{"formula": "low-density amorphous InGaZnO4 (5.24 g/cm³)", "case": "Zn atom (bonded to 4 O; 3.74 Å from the defect) at interstitial H (charge -1; as a hydroxyl; nearest metals Ga at 2.4 Å, Zn at 2.5 Å, Ga at 3.1 Å, Ga at 3.6 Å and Zn at 3.6 Å)", "xc": "DFT-r2SCAN", "remark": "not checked against measurements; a learned potential made the glass; it may ionize in a larger cell; metals trap two of the electrons, and in HSE06 such forms are almost never as stable as charge +1; includes a lasting rearrangement of the glass; without the cell's charged background, about 0.2 eV higher per unit of positive charge; with the core hole its sign may differ", "initial-state chemical shift of the Zn 1s binding energy from its mean in the defect-free film [eV]": -0.36, "initial-state Zn 1s core-level binding energy shift relative to the same atom in the defect-free structure [eV]": -0.27}